DFT results

Formula  System  Functional  Remark  Result
the reaction CH3CH* + O* → CH3C* + OH* on Rh(100)  -  rev-vdW-DF2  -  stretched C-H bond length in the TS geometry (bond breaking) 1.30 Å; H–O distance in the transition state, forming bond 1.33 Å; magnitude of the TS imaginary frequency with the slab atoms held fixed 1296 cm⁻¹; total net Bader charge of the adsorbed species in the TS geometry -0.71 e; ZPE correction to E_a,fwd -0.06 eV
SiCHCH2(ads) → CH2CH(ads) + Si(ads) on Al/Cu-terminated θ-CuAl2(101)  -  harmonic transition-state theory on rev-vdW-DF2  this method missed its lab check on barriers  log10 of the forward rate constant in s⁻¹ at 200 °C 4.9; log10 of the forward rate constant in s⁻¹ at 300 °C 6.3; log10 of the forward rate constant in s⁻¹ at 400 °C 7.4; log10 of the reverse rate coefficient in s⁻¹ per surface site at 300 °C, for unit coverages of the reacting species 4.7
hydroxyl-covered MgO(111) bearing 13.1 bridge-bonded OH per nm²  surface O atom (bonded to 3 Mg, and to W of the adsorbate; 0.4 Å above the adsorbate-free surface's top heavy atom) beside intact adsorbed WF6, surface concentration Γ = 1.09 nm⁻²  PBEsol ΔSCF on r2SCAN+rVV10 geometries  its lab check passed, but had no case like this; at best metastable, as a reacted form is lower; a bond of the surface opens  O 1s core ionization energy (relative to the vacuum level of the surface with no adsorbate, calibrated using one experimental peak) 533.82 eV; XPS chemical shift of O 1s from the substrate component 1.46 eV
non-crystalline Ga-Zn oxide of metal composition Ga:Zn = 2:1  Ga atom (bonded to 4 O; 3.51 Å from the defect) at interstitial H (charge -1; as a hydroxyl; nearest metals Ga at 2.4 Å, Zn at 2.7 Å, Ga at 2.8 Å, Ga at 3.0 Å and Ga at 3.0 Å)  HSE06 on r2SCAN geometries  such values missed their lab check; a learned potential made the glass; metals trap two of the electrons  ⁷¹Ga C_Q 16.6 MHz
non-crystalline In-Ga oxide of metal composition In:Ga = 3:1  O atom (neighbours Ga at 1.91 Å (which has 5 O), In at 2.07 Å (5 O), In at 2.17 Å (5 O); 2.17 Å from the defect) at an O vacancy (charge 0; the missing O was bonded to 3 In and 1 Ga; nearest metals In at 1.8 Å, In at 2.0 Å, Ga at 2.1 Å, In at 2.7 Å and Ga at 3.7 Å), convolved with a 1 eV broadening function, energies calibrated on the observed peak of ZnO  LAK with a full core hole on r2SCAN geometries  not checked against measurements; a learned potential made the glass; it may ionize in a larger cell  σ_peak (O K-edge absorption, 1st of 3 peaks) 0.80 Mb; O K-edge XAS intensity at the top of peak 2 of 3 (as a cross section) 0.76 Mb; O K-edge XANES peak cross-section (peak 3 of 3) 0.69 Mb
initially bare Pd(111), after adsorbing 5.1 O per nm²  reaction 1/2 O2(g) → O(surface), 0.79 nm² cell  r2SCAN+rVV10  this method missed its lab check; a rebuilt layer, which a real surface needn't reach; its electronic state is in doubt; r2SCAN+rVV10's magnetism here may be an artefact  integral reaction energy at this coverage, averaged from zero coverage -1.32 eV; mean ΔE_rxn from 3.8 nm⁻² up to this coverage -1.12 eV
the reaction CH3C(CH2)CH3* → CH3C(CH)CH3* + H* on Al/Ru-terminated RuAl(110)  -  harmonic transition-state theory on r2SCAN+rVV10//rev-vdW-DF2  the same calculation in rev-vdW-DF2 missed its lab check on barriers; the slab's lower magnetic state isn't used  log10 of the forward rate constant in s⁻¹ at 200 °C 10.9; log10 of the forward rate constant in s⁻¹ at 300 °C 11.3; log10 of the forward rate constant in s⁻¹ at 400 °C 11.5; log10 of the reverse rate coefficient in s⁻¹ per surface site at 300 °C, for unit coverages of the reacting species 8.3; log10 of the fraction of gas-phase collisions with the surface that lead to reaction at 300 °C 0.0
cubic GaP  Sb(Ga) defect, charge -1, spin 1/2, about C3v symmetry, nucleus: P with 4 Ga at 2.34 to 2.36 Å, 5.51 Å from the atom with the most spin, mean of 3 alike  HSE06 hybrid DFT  the isotropic part lacks core polarization  A_iso(³¹P) 51.0 MHz; dipolar ³¹P hyperfine coupling T (A∥ = A_iso + 2T) 2.81 MHz